Simulation summary

## TiTa [Cmmm, #65], -1.6% strain applied along the [100] axis
revPBE results
V/N: 17.9 A^3/atom

## ErNi4Ag [F-43m, #216], under biaxial strain of -1.5% in the (001) plane
DFT-PBEsol results
V/N: 13.2 A^3/atom

## MgZnO2 [Cm, #8], Cm chemical order, 44% hetero-pairs
DFT-PBEsol results
V/N: 11.9 A^3/atom

## Zn3In2O6 [R3m]
SevenNet-l3i5 (machine-learned potential) results
V/N: 13.3 A^3/atom